* C in Fd-3m, N on C's site next to S on C's site, charge 0, spin 1/2, about Cs symmetry, nucleus: C with 4 C at 1.54 to 1.56 Å, 2.47 Å from the atom with the most spin, mean of 2 alike: PBEsol on HSE06 geometries (remark: this charge is never the stable one) ¹³C Fermi contact term a 49.8 MHz, b(¹³C) (where A∥ = a + 2b) 0.36 MHz, Voronoi spin population of the atom 0.022 electrons
* 4H-SiC in P63mc, Ti on Si's site next to interstitial F, 4H polytype, charge 0, spin 1/2, on the quasi-cubic site of Si, about Cs symmetry, nucleus: C with 4 Si at 1.88 to 1.90 Å, 5.05 Å from the atom with the most spin: DD-PBE0 on HSE06 geometries (remark: this charge is never the stable one) ¹³C Fermi contact term a 13.9 MHz, b(¹³C) (where A∥ = a + 2b) 0.96 MHz, Voronoi spin population of the atom 0.010 electrons